At the r2SCAN meta-GGA level, ZrTa3V8 in P3m1 shows a compression modulus of 191 GPa. At the r2SCAN+U level, Fe3Li4O16Sn2V3 in P1, no. 1 shows a formation enthalpy of -2.14 eV atom⁻¹. At the r2SCAN+rVV10 level, RbSc5Te8 in C2/m, no. 12 shows an elastic modulus c46 of 5.6 GPa. At the r2SCAN meta-GGA level, AlCu4Ga3Sc2 in P-4m2, no. 115 shows a spectral width of the hyperbolic regime of 0.00 eV and an average interband ε₂ between 800 and 2500 nm of 30. At the r2SCAN + spin-orbit coupling level, manganese in P6_3/mmc, no. 194 shows a total spin magnetisation (μ₀M_spin) of 0.40 T. At the r2SCAN meta-GGA level, S4SiY6 in Cmcm, no. 63 shows a zz component of the Si electric-field-gradient tensor in its principal axis system of -3.19 ×10²¹ V/m² and an EFG asymmetry (Si) of 0.89. At the r2SCAN meta-GGA level, Pd2PtSn in P4/mmm, no. 123 shows an elastic modulus c11 of 250 GPa, an elastic modulus c12 of 166 GPa, an elastic modulus c13 of 144 GPa, an elastic modulus c33 of 254 GPa, an elastic modulus c44 of 79.6 GPa and an elastic modulus c66 of 81.8 GPa. At the r2SCAN meta-GGA level, GaHfMg in P6_3/mmc, no. 194 shows an average interband ε₂ between 800 and 2500 nm of 26. According to r2SCAN meta-GGA, NiSbZn in F-43m, no. 216 has a compression modulus of 112 GPa. According to r2SCAN meta-GGA, CaGaSi in P6_3/mmc, no. 194 has an interband ε_2 at 0.5 eV of 25, an interband ε_2 at 0.75 eV of 14, an interband ε_2 at 1 eV of 9.7, an interband ε_2 at 1.25 eV of 9.9, an interband ε_2 at 1.5 eV of 6.6 and an interband ε_2 at 2 eV of 5.7. At the r2SCAN meta-GGA level, Cu2PtSi in Imm2, no. 44 shows a worst-axis resistivity scaling figure of merit ρ_0 × λ of 10.2 ×10⁻¹⁶ Ω m². At the r2SCAN + spin-orbit coupling level, AgLiSe3Zr in P2_1/m, no. 11 shows a magnitude of the valence-band spin splitting of 0.00 meV, a spin-splitting coefficient α_VB of 0.00 eV Å, a spin splitting of the conduction band of 0.00 meV and a spin-splitting strength α in the conduction band of 0.00 eV Å. At the HSE06 hybrid DFT level, FeO24P6Ti4 in P-1, no. 2 shows a theoretical direct gap E_g^dir of 3.01 eV. At the r2SCAN meta-GGA level, the 155Gd Mössbauer resonance in BrCo2Gd2 in P-6m2, no. 187 shows a Gd IS (vs. SmPd3 source) of 0.23 mm/s, a signed quadrupole coupling constant (QCC) of Gd of 0.75 mm/s, a zz component of the Gd electric-field-gradient tensor in its principal axis system of 1.71 ×10²¹ V/m² and an EFG asymmetry (Gd) of 0.00. At the r2SCAN meta-GGA level, Ga2Ir3Mg in P4/mmm, no. 123 shows a DOS at E_F of 0.16 per eV per atom. According to r2SCAN meta-GGA, potassium tellurate in Fddd, no. 70 has an electron effective mass for density of states calculations of 0.65 m₀, an effective density of states in the conduction band at room temperature of 1.3e+19 cm^-3, an energy separation to the next conduction band of 1.17 eV, an effective hole mass of 9.2 m₀, a DOS effective mass m*_DOS (holes) of 13 m₀ and an effective density of states in the valence band at room temperature of 1.1e+21 cm^-3. According to r2SCAN+rVV10, C11H16N2O2S in P-1, no. 2 has a N 2p electron count per atom (filled states) of 3.4, a barycentre of the filled part of the N 2p band referenced to the valence band edge E_v of -4.66 eV, a S 3p electron count per atom (filled states) of 1.4 and a barycentre of the filled part of the S 3p band referenced to the valence band edge E_v of -7.51 eV. According to r2SCAN+rVV10, Eu2GeSe4 in P2_1, no. 4 has an average Bader charge of Eu of 1.49 e, an average Bader charge of Ge of 0.97 e and an average Bader charge of Se of -0.99 e. According to r2SCAN+U+rVV10, Fe2I6Li in C2/c, no. 15 has a max. atomic-sphere spin moment m_s of 3.71 Bohr magnetons, a mean spin splitting ⟨ΔE_s⟩ of the filled bands (topmost 1 eV) of 0.027 eV, an average spin splitting in the lowest 1 eV of unoccupied states of 0.021 eV and a relative energy of the lowest-lying non-altermagnetic spin structure (lowest altermagnet taken as zero) of 1.8 meV per magnetic atom. At the r2SCAN+rVV10 level, Cs4O3Pb in P2_1, no. 4 shows a theoretical direct gap E_g^dir of 2.31 eV and a theoretical band gap with SOC of 2.29 eV. According to r2SCAN meta-GGA, AuInPtSr in R3m, no. 160 has an In quadrupolar coupling magnitude of 401 MHz and a highest NQR transition frequency for In of 66.9 MHz. At the r2SCAN+U level, F6LaNp in Amm2, no. 38 shows a μ_Np of 3.51 Bohr magnetons. According to r2SCAN+U, Li4MnO6Sb in C2, no. 5 has a θ_CW of -3.8 K. At the r2SCAN meta-GGA level, Ga9Hf2Y in P4/mmm, no. 123 shows a zz component of the Y electric-field-gradient tensor in its principal axis system of 3.13 ×10²¹ V/m², an EFG asymmetry (Y) of 0.00, a zz component of the Hf electric-field-gradient tensor in its principal axis system of -4.90 ×10²¹ V/m², an EFG asymmetry (Hf) of 0.00, a Hf quadrupolar coupling magnitude of 399 MHz and a highest NQR transition frequency for Hf of 85.6 MHz.